First-principles data

Within DFT (PBE), a neutral missing germanium atom (next to 1 Ge and 3 Sn) in SnSi3Ge4 [P3m1, no. 156] (32 atoms per supercell) is found to have a density of states within about 0.4 eV of the Fermi level of 0.201 states/eV per atom. The neutral lithium interstitial in GeSi9 [Cm, no. 8] (30-atom simulation cell, Si-rich chemical potentials) was studied in DFT (PBEsol), where its defect formation energy equals 0.10 eV. A (11-20)-oriented surface of Pb2STe [R-3m, no. 166] (film 4.4 angstroms in thickness) was studied in DFT (LDA) (remark: doubtful: it includes the strain energy of another functional's geometry), where its surface energy equals 0.38 J/m². Within TPSS, a 2D slab of InGaSe2 [R3m, no. 160] (number of layers: 1) (remark: doubtful) is found to have an ionization potential of 6.11 eV.